At the DFT (r2SCAN) level, the bismuth gallium oxide BiGaO3 (C2/m) shows an average electron effective mass of 0.55 m₀.